According to r2SCAN, a Ga atom (bonded to 4 O; 3.18 Å from the defect) at interstitial H (charge -1; as H on metal; nearest metals Zn at 1.6 Å, Zn at 2.0 Å, Zn at 2.6 Å, Ga at 3.1 Å and Ga at 3.2 Å) in amorphous InGaZnO4 of low density (5.53 g/cm³) (remark: such values missed their lab check; a learned potential made the glass; usually not the lowest form at this charge) has a quadrupole coupling C_Q of ⁷¹Ga of 18.5 MHz and a field-gradient asymmetry η of 0.26. According to r2SCAN with semicore states, a Ga atom (bonded to 5 O at 1.80 to 2.22 Å) in amorphous Ga₂O₃ (quenched structure 4, no defects) (remark: such values missed their lab check; a learned potential made the glass) has a quadrupole coupling C_Q of ⁷¹Ga of -31.7 MHz. According to LAK on r2SCAN geometries, a Ga atom (bonded to 4 O at 1.81 to 1.93 Å) in amorphous 1:3:2 indium-gallium-zinc oxide (quenched structure 4, no defects) (remark: such values missed their lab check; a learned potential made the glass; the sign means little, as η is near 1) has a quadrupole coupling C_Q of ⁷¹Ga of 16.7 MHz.